DFT results

Calculations on RuCo₂Ni₂ (R3̄m) (biaxial ε∥ = +0.8%, (0001) plane) with MACE-MPA-0 (machine-learned potential) yield an elastic strain energy of 2.293 meV per atom and a ⟨σ∥⟩ (tension positive) of 3.812 GPa.
With GGA-PBEsol, we obtain for MgCdO₂ (R3̄m) a lowest Γ-point phonon frequency excluding acoustic modes (imaginary reported as negative) of 154.3 1/cm, an orientation-averaged phonon thermal conductivity at room temperature of 7.566 W/m·K, a κ_lat ⊥ c at room temperature of 7.931 W/m·K, a κph ∥ c at room temperature of 6.834 W/m·K and a Tr(κL)/3 at room temperature with zero isotopic mass variance of 7.755 W/m·K.
With r²SCAN, we obtain for Sc₂CuAgSn₂S₆ (Cm) (uniaxially strained by +1% along [100]) (remark: without LO-TO splitting) an ω_max(Γ) of 354 1/cm.
Calculations on PdPt₅ (C2/m) with PET-OMat-S (machine-learned potential) (remark: without LO-TO splitting) yield an ω_max(Γ) of 194 1/cm.